First-principles data

DFT (PBEsol) run on MoTa, slab model of the (010) surface, slab thickness ca. 9 Å, Miller indices {110} in the underlying cubic lattice, Ti substitution at the outermost Ta positions finished: density of states within about 0.2 eV of the Fermi level = 1.198 states/eV per atom
r2SCAN meta-GGA run on trigonal Sn₄Ge₂Se₃Te₃ (No. 156), neutral tin vacancy defect (v_Sn) (site 2 of 4), 36-site supercell, all Δμ = 0 relative to the elemental phases finished: formation energy = 0.69 eV